DFT results

PBEsol + Kubo-Greenwood gives Ru randomly substituted for Rh in rhodium aluminide (space group Pm-3m) (11.8 per 100 lattice sites, or 24% of the Rh sites, atoms at rest, averaged over directions) (remark: not checked against measurements; over 15% unsure, as the sampled cells differ; the extrapolation to zero broadening is over 20% unsure) a residual electrical resistivity of 8.9 uOhm cm and a residual electrical resistivity normalized by defect concentration of 0.75 μΩ cm per % of sites.
r2SCAN-D4//ωB97X-D3(BJ) gives the unimolecular decomposition of RuF3Cl(g) to RuF3(g) and Cl(g) (remark: not checked against measurements; a ground state's spin is unsure) a bond dissociation energy at 0 K of 2.92 eV.